Ni(001) on a LaInO3(010) (orthorhombic perovskite type) substrate; r²SCAN+rVV10; film–substrate separation 1.59 Å
Ir(001) on CaO(001) (rock salt structure); r²SCAN+rVV10; film–substrate separation 2.50 Å
Rh(001) on a CaO(001) (rock salt type) substrate; r²SCAN+rVV10; film–substrate separation 2.46 Å
Fe(110) on a LaScO3(100) (orthorhombic perovskite type) substrate; r²SCAN+rVV10; film–substrate separation 1.60 Å